DFT results

| Compound | System | Theory | Remark | Isotropic ⁶⁹Ga hyperfine coupling a [MHz] | Axial ⁶⁹Ga hyperfine coupling b (A∥ = a + 2b) [MHz] |
|---|---|---|---|---|---|
| alpha-GaN | Mn<sub>Ga</sub>, charge +2, spin 1, about C3v symmetry, nucleus: Ga with 4 N at 1.92 to 2.05 Å, 3.21 Å from the atom with the most spin, mean of 9 alike | PBEsol on HSE06 geometries | the isotropic part lacks core polarization | 24.7 | 2.43 |